Compound	Space group	Case	Theory	Remark	Result
CaH2O2	-	F_O center in a sheet, 12.5% F	PBE	-	net spin moment of the cell 1 μB; largest spin moment on one atom 0.378 μB
HfSnS2Se2	P2/m	2D form, 2 layers	PBE+D3(BJ)	-	work function 5.92 eV
Zn2CdSb2P4	P-42m	Ga_Cd center, 1 in 4	LDA	doubtful: it includes the strain energy of another functional's geometry	substitution energy -0.01 eV
YPtBi	F-43m	(110) surface, 9.5 Å film	PBE	doubtful: the k-points may have missed a band edge, or a crossing of bands	ionization potential 3.66 eV
Ru2Rh(001) slab	C2/m	6.1 Å film	r2SCAN	-	work function 4.85 eV
Y2ScInN4(010) slab	Cm	5.1 Å film	PET-MAD-S 1.6 (machine-learned potential)	-	surface energy 2.52 J/m²
NaLiTaNbO6	R3	-	PBE	-	bulk modulus 101 GPa
Ga2O3	-	film, in (0001) orientation,, about 9 Å thick, with In for the outermost Ga	PBE	-	mean distance to the nearest neighbour 1.934 Å; height between the outermost atoms 7.479 Å; distance from a replaced site to the nearest atom of the rest of the film 1.991 Å